DFT results

We ran DFT (r2SCAN) on an H atom (neighbours Ga at 1.54 Å (which has 3 O); nearest O at 2.76 and 2.80 Å) at an O vacancy holding one H (charge 0; as H on metal; the missing O was bonded to 3 In and 1 Ga; nearest metals Ga at 1.9 Å, In at 2.6 Å, In at 2.6 Å, In at 3.2 Å and Ga at 3.2 Å) in amorphous InGaZnO4 of low density (5.53 g/cm³) (remark: not checked against measurements; a learned potential made the glass; this form is never the stable one in HSE06) and found that its A_iso(¹H) is 22.6 MHz, its smallest-magnitude principal value of the ¹H hyperfine tensor is 20.8 MHz, its ¹H HFCC (intermediate-magnitude principal component) is 21.1 MHz and its largest-magnitude principal value of the ¹H hyperfine tensor is 25.8 MHz.